Computed values

With DFT-PBEsol, we obtain for AgF₂H (P6₃/mmc) (+3% shear strain between [1-100] and [0001]) a lowest zone-centre optic mode frequency (negative when imaginary) of 24.30 cm-1, a mean clamped-ion dielectric constant of 2.482 and a n∞ (orientational average) of 1.575.
With AM05, we obtain for CuAlSnTe4 (I-4) a lowest zone-centre optic mode frequency (negative when imaginary) of 51.29 cm-1.